PbFCl-type BiOBr by PBE+D3(BJ) (remark: without LO-TO splitting) -> top zone-centre optical mode 452 cm^-1
SnZn₃O₄ (P3m1), at 2 GPa by DFT (PBEsol) -> ΔV/V -1.729 %
AlBP₂ (R3m) by MS2 -> volume 15.9 Å³ per atom
LaTaN₂O (Fmmm) by MACE-MPA-0 (machine-learned potential) -> volume 13.3 Å³ per atom
CeTe₃, atomically thin sheet, strained +2% along both in-plane axes by DFT-LDA -> nearest-neighbor distance averaged over all atoms 3.155 Å, out-of-plane distance between the outermost atoms 8.784 Å, d_min(Te–first shell) 3.124 Å, longest Te–neighbour distance in the first coordination sphere 3.245 Å
Ga₂AlN₃ (Cm), biaxially strained by +3% in the (100) plane by DFT (PBEsol) -> volume 11.5 Å³ per atom
Ba₃SrNb₂O₉ (P3̄m1), under +4.5% shear between [11̄00] and [112̄0] by DFT (PBE) -> strain energy 6.000 meV atom⁻¹, τ 2.638 GPa
Ga3P2As (P3m1) by DFT (PBEsol) (remark: doubtful) -> electron effective mass 0.09 m_e
PbO, sheet by HSE06 hybrid DFT -> theoretical bandgap 3.67 eV
GeSiN2O (P21), +0.75% biaxial strain in the (100) plane by GW (G₀W₀@PBEsol) -> theoretical bandgap 5.63 eV
AlBiFe₂O₆ (R3) by MACE-MPA-0 (machine-learned potential) -> volume 11.5 Å³ per atom
4H-SiC, biaxially strained by +1% in the (0001) plane by Tersoff (force field) -> strain energy 3.752 meV atom⁻¹, mean in-plane normal stress in the tension-positive convention 5.848 GPa
SnSi₃ (P4̄m2) by DFT (PBE) -> elastic constant C33 118.2 GPa, elastic constant C44 56.28 GPa, Poisson's ratio νH in the Hill approximation 0.226, HV (empirical estimate) 7.092 GPa, vL (polycrystal) 6.136 km/s, vt (polycrystal) 3.651 km/s
HfZrC₂ (R3̄m), biaxially strained by -1.2% in the (0001) plane by DFT (PBEsol) -> out-of-plane strain normal to (0001) 0.709 %
fcc Al by DFT (PBEsol) -> DOS within ~0.2 eV of EF 0.402 states/eV per atom, arithmetic mean of the Voigt and Reuss shear moduli 33.82 GPa, VRH-averaged elastic modulus E 89.34 GPa, elastic constant C11 121.0 GPa, elastic constant C12 64.01 GPa, elastic constant C44 37.91 GPa; vs expt.: shear modulus 24.5 GPa (annealed), Young's modulus 70 GPa (thin rod), C11 112 GPa (single crystal, 293 K), C12 61 GPa (fcc, single crystal), C44 28.5 GPa (cubic, single crystal, 298 K)
NbMoCN (P3m1) by DFT (PBE) -> wavenumber of the lowest-lying optical phonon at the Brillouin zone centre (negative if imaginary) 193.7 cm^-1
Pb3ZnS4 (R-3m), at 1 GPa by MACE-MPA-0+D3(BJ) (machine-learned potential) -> volume 22.9 Å³ per atom
SrCaFe2Bi4 (P4mm) by DFT (PBE) (remark: not the ground state) -> crystallographic density Dx 8.088 g/cm3, nearest-neighbor distance averaged over all atoms 3.022 Å, cell length a 4.506 Å
IrCu₆Al (R3̄m), biaxially strained by -2% in the (0001) plane by r2SCAN meta-GGA -> cell length a 4.010 Å, unit-cell parameter c 20.54 Å, crystallographic density Dx 10.45 g/cm3, nearest-neighbor distance averaged over all atoms 2.452 Å, d_min(Ir–first shell) 2.499 Å, longest Ir–neighbour distance in the first coordination sphere 2.863 Å
ZnMn₂Se₄ (Fd3̄m) by DFT (PBE) -> volume 21.8 Å³ per atom
Ga₃Al₃As₅Sb (P3m1), biaxially strained by +1% in the (0001) plane by DFT (PBEsol) -> strain energy 2.167 meV atom⁻¹, mean in-plane normal stress in the tension-positive convention 1.444 GPa
MnLi (Pm-3m) by DFT (PBE) -> largest on-site spin moment 3.789 μB
AlBNP (P3m1) by rev-vdW-DF2 -> volume 12.2 Å³ per atom
InGa₃As₃Sb (Amm2) by SevenNet-0 (machine-learned potential) -> B0 48 GPa
Ti₈Si₅Ge₃ (C2/m) by r2SCAN meta-GGA (remark: doubtful: it includes the strain energy of another functional's geometry) -> formation energy from the elements -0.49 eV per atom
rock-salt BaTe (Fm-3m), +3.6% uniaxial strain along [001] by HSE06 hybrid DFT -> theoretical minimum direct energy gap 2.546 eV
CdZnSiO₄ (Imma) by DFT (PBEsol) -> theoretical bandgap 1.07 eV
SrCaCu2O4 (I4/mmm) by CHGNet 0.3.0 (machine-learned potential) -> volume 12.8 Å³ per atom
GeAs₂S₂Te₂ (Cm), at 6 GPa by DFT-LDA -> volume 21.4 Å³ per atom
BiIr₂NbS₈ (Pmn2₁), biaxially strained by +1% in the (001) plane by PET-MAD-S 1.6+D3(BJ) (machine-learned potential) -> volume 20.7 Å³ per atom
TiBiFe₂O₆ (R3), biaxially strained by +4.5% in the (0001) plane by DFT (PBEsol) -> DOS within ~0.2 eV of EF 0.679 states/eV per atom, largest on-site spin moment 3.585 μB, mean in-plane normal stress in the tension-positive convention 10.83 GPa
HfMoTiN₃ (Imm2) by PET-OMat-S (machine-learned potential) (remark: without LO-TO splitting) -> top zone-centre optical mode 619 cm^-1